gas-phase oxidative addition MoCp(CO)(NO) + SiH2Cl2 → MoH(SiHCl2)Cp(CO)(NO) by ωB97X-D3(BJ) (remark: the bond is only partly broken in the product) -> Si-H distance (broken bond, in the product) 1.90 Å, Si-H Mayer bond order (broken bond, in the product) 0.28, Mo-Si distance (new bond in the product) 2.43 Å, Mo-Si Mayer bond order (new bond in the product) 0.84, Mo-H distance (new bond in the product) 1.73 Å, Mo-H Mayer bond order (new bond in the product) 0.62
atomic O adsorbed on bare Ta(110), coverage 0.81 per nm² by r2SCAN+rVV10 -> shortest bond from adsorbate O to surface Ta 2.03 Å
Si2N2O in Cmc2_1, no. 36, pair made of a vacancy on the N sublattice and a vacancy on the Si sublattice, charge +1, spin 1, about C1 symmetry, nucleus: O with 2 Si at 1.61 to 1.65 Å, 6.53 Å from the atom with the most spin by r2SCAN on HSE06 geometries -> quadrupole coupling eQVzz/h of ¹⁷O -5.48 MHz, net spin on the atom (in its Voronoi cell) 0.020 electrons
interstitial H in amorphous In-Ga-Zn oxide (In:Ga:Zn = 4:1:1), mean over sites by HISS (remark: a learned potential made the glass; not checked against measurements; some of its traps are shallow in r2SCAN, and may ionise in a larger cell) -> transition level below conduction band (+1/-1) -0.59 eV, transition level below conduction band (+1/-1, after any downhill hop at each charge) -0.58 eV
the aqueous cleavage of the Si-Si bond of SiH(SiH3)2-SiH3 (a cluster model of silicon) by two HF, 3 further explicit waters, etchant at 1 mol/L, its parts already together, associative path by PBE0-D3(BJ)/SMD//B3LYP-D4 (remark: this method missed its lab check) -> Gibbs energy of the reactant complex relative to the separated reactants (25 °C) 31.1 kJ/mol, Gibbs energy of the first transition state relative to the separated reactants (Si-F forms and 2 H transfers, 25 °C) 120.7 kJ/mol, Gibbs energy of the intermediate relative to the separated reactants (adduct, 25 °C) 103.7 kJ/mol, Gibbs energy of the second transition state relative to the separated reactants (Si-Si breaks and H transfer, 25 °C) 139.8 kJ/mol, Gibbs energy of the product complex relative to the separated reactants (25 °C) -6.3 kJ/mol
initially bare Ru(0001), after adsorbing 11.9 S per nm², 0.76 nm² cell by rev-vdW-DF2//r2SCAN+rVV10 (remark: a rebuilt layer, which a real surface needn't reach; r2SCAN+rVV10 missed its lab check on level shifts) -> work function 5.24 eV, change in work function from the unmodified surface 0.00 eV
one added water molecule (whole or as two hydroxyls) in amorphous In-Ga-Zn oxide (In:Ga:Zn = 2:3:1), mean over sites beside voids by HISS (remark: a learned potential made the glass; not checked against measurements, and a related check on crystals missed) -> energy as two hydroxyls less that as the whole molecule -0.65 eV
AlN, P–vacancy pair moving on the N sublattice, path: the lowest for long-range travel within one plane, charge +1 by r²SCAN (remark: a rival form or path lies close; not checked against measurements) -> lowest principal value of the saddle's elastic dipole less the ground state's orientation average (positive if it expands the crystal) -1.9 eV, middle principal value of the saddle's elastic dipole less the ground state's orientation average (positive if it expands the crystal) 1.1 eV, highest principal value of the saddle's elastic dipole less the ground state's orientation average (positive if it expands the crystal) 18.4 eV
Si(100)-(2×1), with one H on each dimer atom, etch step (*Si)2(*SiH)SiF + HF(g) + H2O(g) → (*Si)(*SiH)SiF2 + *SiH + H2O(g) (HF breaking the Si-Si back bond, with H2O as the proton's relay; biaxially strained by -2%), 1.14 nm² cell by rev-vdW-DF2//r2SCAN+rVV10 (remark: r2SCAN+rVV10 missed its lab check on barriers; a higher saddle may lie on the way; the saddle covers only a later part of the step; the saddle covers only part of the step) -> reverse barrier (from the adsorbed products) 1.39 eV
B at the Σ3 symmetric tilt boundary with (111) boundary plane and [1-10] tilt axis in fcc Cu, one solute atom per 0.66 nm² by GGA-PBEsol (remark: only its sign in r2SCAN was checked against measurements) -> Rice-Wang change in the work of separation per solute atom (negative if embrittling) (solute left where the cleavage finds it) -0.36 eV
NH2 on the fluorinated rutile SnO2(110) surface carrying 4.7 terminal and 4.7 bridging F atoms per nm², coverage 0.78 per nm², intact by r2SCAN+rVV10 -> net Bader charge on the adsorbate 0.16 e, vacuum level shift on adsorption -0.81 eV, magnitude of the adsorbate's Hirshfeld spin moment 0.92 μB
adlayer of acac on Si-terminated NiSi2(111), 1.54 nm² cell, acac: acetylacetonate by rev-vdW-DF2 (remark: not checked against measurements) -> mean formation energy per adsorbate (0.7 per nm², against CH4(g), H2O(g) and H2(g)) 4.02 eV, mean formation energy per adsorbate (1.3 per nm², against CH4(g), H2O(g) and H2(g)) 4.03 eV, mean formation energy per adsorbate (2.0 per nm², against CH4(g), H2O(g) and H2(g)) 4.03 eV, mean formation energy per adsorbate (2.6 per nm², against CH4(g), H2O(g) and H2(g)) 4.06 eV, mean formation energy per adsorbate (4.6 per nm², against CH4(g), H2O(g) and H2(g)) 4.51 eV, mean formation energy per adsorbate (5.2 per nm², against CH4(g), H2O(g) and H2(g)) 4.79 eV
WOF3* → WF3* + O* on W(110) by r2SCAN+rVV10//rev-vdW-DF2 (remark: this method puts whole depositions too far uphill) -> reaction energy (each species adsorbed separately) -0.56 eV
MoS2 → MoS + S (gas phase) by PBE0-D3(BJ)//ωB97X-D3(BJ) (remark: not checked against measurements) -> bond dissociation energy at 0 K 4.52 eV
gas-phase DEA reaction CH3CCl3 + e⁻ → CCl3CH2 + H⁻, parent molecule: 1,1,1-trichloroethane by B2GP-PLYP-D3(BJ)//ωB97X-D3(BJ) (remark: not checked against measurements) -> thermochemical threshold energy at 0 K 3.80 eV
CH2C(N)NH2* dissociation to CH2C(N)NH* + H* on the NiSi(111) surface exposing both Ni and Si by r2SCAN+rVV10//rev-vdW-DF2 (remark: the same calculation in rev-vdW-DF2 missed its lab check; the surface itself rearranges) -> activation barrier from the adsorbed reactant 1.05 eV
α-SnO in P4/nmm, no. 129, Cu interstitial defect by HSE06 (remark: a lower state may be missing; this method missed its lab check) -> highest stable charge 1 e, lowest stable charge 0.00 e
silicon-rich a-SiN:H ([H] = 13 at.%, cell composition Si52N56H16), reaction Si-N + HF → Si-F + H-N of one molecule with one Si-N bond, at one 1.75 Å bond picked as typical, with the attacked Si bonded to 4 N, and the leaving N to 3 Si at angles of 118° and 127° to the bond, at the transition state by r2SCAN+rVV10 (remark: the glass is a bond-switching model; the attacked bond doesn't fully break; a higher saddle may lie on the way) -> Bader charge of the attacked Si 3.06 e, Bader charge of the leaving N -2.12 e, Bader charge of the molecule's F -0.83 e, Bader charge of the transferred H 0.55 e
CFClI → CFI + Cl (gas phase) by r2SCAN-D4//ωB97X-D3(BJ) (remark: not checked against measurements) -> bond dissociation energy at 0 K 2.93 eV
interstitial H at the Σ5 (310)[001] symmetric tilt grain boundary in CsCl-type IrAl, one solute atom per 0.85 nm² by r²SCAN (remark: not checked against measurements) -> Rice-Wang change in the work of separation per solute atom (negative if embrittling) (solute left where the cleavage finds it) -0.80 eV, change in the work of separation per area (solute left where the cleavage finds it) -0.15 J/m², free-surface segregation energy from an interstitial site in bulk IrAl (negative if bound) (solute left where the cleavage finds it) -2.42 eV
an O vacancy near the interface of monoclinic HfO2(001) on amorphous SiO2, 2.2 Å into the amorphous SiO2 from interface 1, total charge 0, reaction: among the atoms of Si-Si + a free H atom, a step that breaks Si-Si and Si-O and forms Si-H by RPBE (remark: one path at one site in one model; a more direct path may be much lower; not checked against measurements) -> energy of the transition state relative to the neutral site alone and a free H atom 0.14 eV
reaction of adsorbed TiF4 with adsorbed AlH2 to give adsorbed AlH2F and adsorbed TiF3 on Al-terminated γ-TiAl(110) by harmonic transition-state theory on rev-vdW-DF2 (remark: this method missed its lab check on barriers; a bond is so stretched that an adsorbate may be little more than its pieces) -> log10 of the backward rate constant in s⁻¹ (300 °C, per site at unit coverages) 10.2
wurtzite ZnO alloyed with Be at 8.33% of the cation sites, (0001) film at -1% biaxial strain, one quasi-random Zn44Be4O48 cell by GGA-PBEsol (remark: not checked against measurements) -> longitudinal sound speed along c at open circuit 6.73 km/s
diffusion of the Si self-interstitial along the coincidence interface of tetragonal MoSi2(110) with Ti(0001), matched at 4:9 surface cells, rotated by 0.1°, Ti strained by 2.8% and 2.5% by r²SCAN (remark: this method missed its lab check; an idealized interface; metastable, as the host can rebuild around the defect; the defect probably lies lower away from the interface) -> segregation energy from the same defect in bulk MoSi2 (negative if bound) -5.07 eV